1. monoclinic copper(III) fluoride (CuF₃) [C2/m], (001) in-plane biaxial strain of -0.8%: r2SCAN+D3(BJ) lowest Γ-point phonon frequency excluding acoustic modes (imaginary reported as negative) 165.8 cm-1
2. trigonal In₂CaSi₂ [P-3m1]: PBEsol lowest Γ-point phonon frequency excluding acoustic modes (imaginary reported as negative) 66.76 cm-1, e-ph resistivity at room temperature (I ∥ ab) 30.05 μΩ-cm, phonon-induced electrical resistivity in the c direction at room temperature 54.12 μΩ-cm, λ 0.224, average distance an electron travels between collisions at room temperature 14.65 nm
3. orthorhombic GaSc₄As₅ [Imm2], using the In₄GaAs₅ cell parameters: r2SCAN lowest Γ-point phonon frequency excluding acoustic modes (imaginary reported as negative) 38.33 cm-1
4. tetragonal MnV₂ [I4/mmm]: PET-OMat-S (machine-learned potential) lowest Γ-point phonon frequency excluding acoustic modes (imaginary reported as negative) 224.7 cm-1
5. Ni2GeO4 [Fd-3m]: PBEsol lowest Γ-point phonon frequency excluding acoustic modes (imaginary reported as negative) 162.6 cm-1
6. orthorhombic Pd₂B [Pnnm], (100) in-plane biaxial strain of -3.6%: PBEsol lowest Γ-point phonon frequency excluding acoustic modes (imaginary reported as negative) 95.55 cm-1
7. C6N6O3 [P63/m], at 4 GPa: HSE06+D3(BJ) lowest Γ-point phonon frequency excluding acoustic modes (imaginary reported as negative) 84.62 cm-1
8. trigonal Sn₆S₅Se [P-3m1]: LDA lowest Γ-point phonon frequency excluding acoustic modes (imaginary reported as negative) 18.12 cm-1
9. trigonal Cu₂Mg₂Ba₃As₄ [P-3m1]: PET-MAD-S 1.6 (machine-learned potential) lowest Γ-point phonon frequency excluding acoustic modes (imaginary reported as negative) 47.95 cm-1
10. orthorhombic AuLaS₂ [Pnnm]: r2SCAN lowest Γ-point phonon frequency excluding acoustic modes (imaginary reported as negative) 36.54 cm-1, mean κ_lat (T = 300 K) 2.158 W/(m·K), average κL at room temperature (isotopically pure) 2.162 W/(m·K)
11. Hf2ZrSeTe5 [P3m1], at 2 GPa: rVV10 lowest Γ-point phonon frequency excluding acoustic modes (imaginary reported as negative) 23.33 cm-1
12. tetragonal CsKO [P4/nmm]: LDA lowest Γ-point phonon frequency excluding acoustic modes (imaginary reported as negative) -48.61 cm-1
13. tetragonal Cd₅OTe₄ [I-4m2]: PBEsol lowest Γ-point phonon frequency excluding acoustic modes (imaginary reported as negative) 20.19 cm-1, mean κ_lat (T = 300 K) 1.009 W/(m·K), κL perpendicular to c at room temperature 1.238 W/(m·K), average κL at room temperature (isotopically pure) 1.013 W/(m·K)
14. orthorhombic AtCl₃ [Cmc2₁]: rVV10 lowest Γ-point phonon frequency excluding acoustic modes (imaginary reported as negative) 39.19 cm-1
15. orthorhombic ordered Mg₀.₅Zn₀.₅O [C222]: r2SCAN lowest Γ-point phonon frequency excluding acoustic modes (imaginary reported as negative) 133.2 cm-1, mean κ_lat (T = 300 K) 27.90 W/(m·K), average κL at room temperature (isotopically pure) 29.65 W/(m·K)
16. PbSe2 [I4/mcm], +0.75% biaxial strain in the (001) plane: LDA lowest Γ-point phonon frequency excluding acoustic modes (imaginary reported as negative) -49.52 cm-1
17. tetragonal CuAg₂AsS₄ [I-42m]: HSE06 lowest Γ-point phonon frequency excluding acoustic modes (imaginary reported as negative) 42.31 cm-1
18. orthorhombic Sn₂Cs₂Cl₅I [Amm2], (001) in-plane biaxial strain of +1%: PBEsol lowest Γ-point phonon frequency excluding acoustic modes (imaginary reported as negative) -41.73 cm-1
19. tetragonal GaEr₂La [P4/mmm]: MACE-MPA-0 (machine-learned potential) lowest Γ-point phonon frequency excluding acoustic modes (imaginary reported as negative) 61.24 cm-1
20. orthorhombic barium trisulfide (BaS₃) [Aea2]: PBEsol lowest Γ-point phonon frequency excluding acoustic modes (imaginary reported as negative) 46.58 cm-1
21. monoclinic BiSbTe₅ [Cm], uniaxially strained by -2% along [010]: rVV10 lowest Γ-point phonon frequency excluding acoustic modes (imaginary reported as negative) 33.61 cm-1
22. hexagonal CuPdLa₂Ge₂ [P-6m2]: r2SCAN lowest Γ-point phonon frequency excluding acoustic modes (imaginary reported as negative) 42.14 cm-1
23. trigonal Ga₄P₂AsSb [P3m1]: AM05 lowest Γ-point phonon frequency excluding acoustic modes (imaginary reported as negative) 42.47 cm-1
24. hexagonal GaNb₄GeC₂ [P-6m2]: PBEsol lowest Γ-point phonon frequency excluding acoustic modes (imaginary reported as negative) 91.55 cm-1, e-ph resistivity at room temperature (I ∥ ab) 16.55 μΩ-cm, phonon-induced electrical resistivity in the c direction at room temperature 52.38 μΩ-cm, λ 0.390, average distance an electron travels between collisions at room temperature 6.907 nm